crystal  theory  remark  ΔG of adsorption at 200 °C and a pressure of 10 Pa, harmonic adsorbate model [eV]  ΔG of adsorption at 300 °C and a pressure of 10 Pa, harmonic adsorbate model [eV]  ΔG of adsorption at 400 °C and a pressure of 10 Pa, harmonic adsorbate model [eV]
MoO2I2 surface species on tetragonal MoSi2(110) with Mo and Si in the outermost layer  optB88-vdW//rev-vdW-DF2  the same calculation in rev-vdW-DF2 missed its lab check on binding energies  -2.99  -2.70  -2.41
AlCpI2 adsorbed on Al/Cu-terminated θ-CuAl2(101)  r2SCAN+rVV10//rev-vdW-DF2  the same calculation in rev-vdW-DF2 missed its lab check on binding energies  -0.76  -0.49  -0.23
Al(CH2CHCH2)Cl2* on Al-terminated NiAl(100)  rev-vdW-DF2  this method missed its lab check on binding energies  -1.79  -1.47  -1.16
RhCl3 on the (100) surface of rhodium  r2SCAN+rVV10//rev-vdW-DF2  the same calculation in rev-vdW-DF2 missed its lab check on binding energies; a pose with a barely broken bond is lower; some starts fell apart, so it may be short-lived  -4.13  -3.84  -3.54
Al(C2H5)F2* on Al-terminated Ni2Al3(10-11)  RPBE//rev-vdW-DF2  the same calculation in rev-vdW-DF2 missed its lab check on binding energies  -0.37  -0.10  0.17
CH3OH adsorbed on Al/Cu-terminated η2-CuAl(001) (axes b < c < a)  r2SCAN+rVV10//rev-vdW-DF2  the same calculation in rev-vdW-DF2 missed its lab check on binding energies  0.09  0.33  0.56
HfCp2Cl2 adsorbed on Si-terminated HfSi(210) (axes b < c < a)  optB88-vdW//rev-vdW-DF2  the same calculation in rev-vdW-DF2 missed its lab check on binding energies  -0.64  -0.36  -0.08
SiCl3CH2CHCH2 adsorbed on the (010) surface of NiSi with mixed Ni/Si termination (lattice parameters b < a < c)  rev-vdW-DF2  this method missed its lab check on binding energies  -0.56  -0.25  0.06
Al(CH3CH(CH2)CH3)2(N(CH3)2) adsorbed on Al-terminated D023-ZrAl3(110)  r2SCAN+rVV10//rev-vdW-DF2  the same calculation in rev-vdW-DF2 missed its lab check on binding energies; some starts fell apart, so it may be short-lived  -0.60  -0.29  0.02
SiH2F2* on Si/Ti-terminated Ti5Si3(0001)  optB88-vdW//rev-vdW-DF2  the same calculation in rev-vdW-DF2 missed its lab check on binding energies; the program warned about an electronic state  -0.96  -0.69  -0.42
CH2CHNH2* on Co/Si-terminated CoSi2(110)  rev-vdW-DF2  this method missed its lab check on binding energies  -0.11  0.18  0.47
AlH2(N(CH3)2) adsorbed at the Al/Ru-terminated (110) face of RuAl  RPBE//rev-vdW-DF2  the same calculation in rev-vdW-DF2 missed its lab check on binding energies  -1.93  -1.68  -1.44
TiCpCl3 adsorbed on Si/Ti-terminated C54-TiSi2(131) (axes a < b < c)  RPBE//rev-vdW-DF2  the same calculation in rev-vdW-DF2 missed its lab check on binding energies; some starts fell apart, so it may be short-lived  0.48  0.77  1.05
cyclo[CH2CH2CH2CH2CHCH]* on Ir(100)  optB88-vdW//rev-vdW-DF2  the same calculation in rev-vdW-DF2 missed its lab check on binding energies  -0.47  -0.20  0.07